First-principles data

We ran PBEsol on NbCoGe in P63mc and found that its elastic stiffness coefficient c33 is 250.3 GPa, its elastic stiffness coefficient c44 is 106.8 GPa, its polycrystalline Poisson's ratio ν (Hill average) is 0.279, its speed of sound (longitudinal, polycrystalline) is 6.064 km/s, its vt (polycrystal) is 3.357 km/s and its θD^el is 459.8 K. When AlGa3Se8 in P1 is calculated with HSE06+D3(BJ), the hole effective mass mh* harmonically averaged over directions is 1.093 m_0, the G_Hill is 16.33 GPa, the Hill-averaged Young's modulus is 40.65 GPa, the highest zone-center phonon frequency of the computed cell is 433.8 1/cm, the excess enthalpy over a mechanical mixture of P-1 GaSe2 and P-1 AlSe2 is 0.833 meV/atom and the polycrystalline Poisson's ratio ν (Hill average) is 0.245.